An O atom (bonded to 2 In and 2 Zn; 3.97 Å from the defect) at interstitial H (charge +1; as a hydroxyl; nearest metals Zn at 2.3 Å, Zn at 2.3 Å, Zn at 2.5 Å, In at 2.6 Å and Ga at 2.9 Å) in InGaZnO4 in the amorphous state was studied in HSE06 on r2SCAN geometries (remark: such values missed their lab check; a learned potential made the glass), where its nuclear quadrupole coupling constant C_Q of ¹⁷O equals 3.17 MHz.